formula  case  functional  remark  ΔΔE_TS (covered − clean, each vs. gas phase) [eV]
reaction Rh(EtCp)(cod)* → Rh(EtCp)* + cod* on Rh(111) precovered with 1.3 (EtCp) per nm²  1.57 nm² cell, cod: 1,5-cyclooctadiene  r2SCAN+rVV10//rev-vdW-DF2  the same calculation in rev-vdW-DF2 missed its lab check on clean surfaces' barriers; DFT didn't follow the whole path; the slab's lower magnetic state isn't used; the clean surface's value is doubtful  0.36
reaction HI* → H* + I* on Ru(0001) precovered with 1.3 cod per nm²  1.59 nm² cell, cod: 1,5-cyclooctadiene  rev-vdW-DF2  this method missed its lab check on clean surfaces' barriers; the clean surface's value is doubtful; the saddle is mainly another motion than the bond's breaking; the clean surface's cell may differ in width  0.21
the reaction Mo((CH3)3CN)2Cl2* → Mo((CH3)3CN)2Cl* + Cl* on Mo(110) precovered with 11.4 H per nm²  1.75 nm² cell  rev-vdW-DF2  this method missed its lab check on clean surfaces' barriers; the barrier may be too high, as the path starts above the reactants' lowest state; the clean surface's value is doubtful  1.75
reaction SiH3N(CH3)2* → N(CH3)2* + SiH3* on Ni-terminated δ-Ni2Si(100) (axes b < a < c) precovered with 13.4 Si per nm²  slab cell with a surface area of 1.05 nm²  rev-vdW-DF2  this method missed its lab check on clean surfaces' barriers; the surface itself rearranges; it binds differently on the clean surface  0.89
dissociation of adsorbed Al(CH3)2Cl into Al(CH3)2* and Cl* on the Al/Ni-terminated (110) surface of NiAl at an EtCp precoverage of 3.0 nm⁻²  slab cell with a surface area of 1.64 nm²  RPBE//rev-vdW-DF2  getting through the layer probably has a higher barrier; it binds differently on the clean surface; the clean surface's cell may differ in width  1.43
loss of one H atom from adsorbed Ir(CH2CHCH2)3 to the Ir(111) surface, leaving Ir(CH2CHCH2)2(CH2CCH2)* and H*, at a NH precoverage of 3.7 per nm²  slab cell with a surface area of 1.61 nm²  optB88-vdW//rev-vdW-DF2  the same calculation in rev-vdW-DF2 missed its lab check on clean surfaces' barriers; counts from the reactant's rearranged layer; the top may be too high, as its layer is in a higher form than the reactant's; the search may have missed a lower arrangement of the layer; the barrier may be too low, as DFT didn't follow the whole path; it binds differently on the clean surface  0.57
reaction Ti(N(CH3)2)3(Cp)* → Ti(cyclo[CCHCHCHCH])(N(CH3)2)3* + H* on Si-terminated C54-TiSi2(111) precovered with 8.8 Cl per nm²  slab cell with a surface area of 1.82 nm²  rev-vdW-DF2  this method missed its lab check on clean surfaces' barriers; the surface itself rearranges; counts from the reactant's rearranged layer; the top may be too high, as its layer is in a higher form than the reactant's; may include a further rebuilding of the surface; the clean surface was searched harder than the layer; it binds differently on the clean surface  2.39
SiH3CH3(ads) → CH3(ads) + SiH3(ads) on NiSi2(111) (Si termination, Ni precoverage 15.6 nm⁻²)  slab cell with a surface area of 1.15 nm²  optB88-vdW//rev-vdW-DF2  the same calculation in rev-vdW-DF2 missed its lab check on clean surfaces' barriers; it binds differently on the clean surface  -1.87